Computed values

G0W0@ωB97X-D3(BJ)//ωB97X-D3(BJ) predicts that gaseous CoCp(vtms) (name: (cyclopentadienyl)(vinyltrimethylsilane)cobalt) (remark: not checked against measurements) has an IE of occupied level 37, numbered from the top with degenerate levels merged of 22.7 eV, an IE of occupied level 38, numbered from the top with degenerate levels merged of 23.9 eV and an IE of occupied level 39, numbered from the top with degenerate levels merged of 26.6 eV.